Computed values

At the RPBE level, YGa₃In₂N₆ [P3m1] shows a harmonic mean of the directional hole effective masses of 0.428 m_e.
According to DFT-PBEsol, MgSiTa₂O₈ [P2] (remark: doubtful) has a harmonic mean of the directional hole effective masses of 1.826 m_e.
Experimentally, unstrained CdTe (zincblende, F-43m) has a hole mass of 0.63 m_e (300 K). At the DFT-r2SCAN level, zinc-blende CdTe [F-43m] (+1.2% uniaxial strain along [110]) shows a harmonic mean of the directional hole effective masses of 0.212 m_e, an energy relative to the unstrained structure of 0.542 meV/atom and a uniaxial stress (tension positive) of 0.471 GPa.
At the PBE+D3(BJ) level, PtHfS₂Se₂ [P2/m] shows a harmonic mean of the directional hole effective masses of 0.502 m_e.
At the DFT-PBEsol level, Al₂GaP₃ [C222] shows a harmonic mean of the directional hole effective masses of 0.299 m_e.
According to DFT-PBE, GaScO3 [R3m] has a harmonic mean of the directional hole effective masses of 0.635 m_e.
According to DFT-PBEsol, Sc2GaAlO6 [Cm] (+1.5% uniaxial strain along [100]) (remark: doubtful) has a harmonic mean of the directional hole effective masses of 2.063 m_e.
At the PBEsol+D3 level, SnMgO₂ [P4mm] shows a harmonic mean of the directional hole effective masses of 0.936 m_e.
At the DFT-PBE level, Al₅NP₄ [Imm2] (+0.8% uniaxial strain parallel to [010]) shows a harmonic mean of the directional hole effective masses of 0.449 m_e, an energy relative to the unstrained structure of 0.514 meV/atom and a uniaxial stress (tension positive) of 1.141 GPa.
According to DFT-PBE, NbBiSr₂O₆ [Pmm2] (at the lattice parameters of Ba₂BiNbO₆) (remark: doubtful) has a harmonic mean of the directional hole effective masses of 0.966 m_e.
According to DFT-r2SCAN, NbYO₄ [P2₁/c] has a harmonic mean of the directional hole effective masses of 3.653 m_e.
At the DFT-PBE level, ordered Sc₀.₅In₀.₅N [C2/m] (-0.8% uniaxial strain parallel to [001]) (remark: doubtful: the differences between the cells may be largely numerical noise or rounding) shows a harmonic mean of the directional hole effective masses of 0.546 m_e.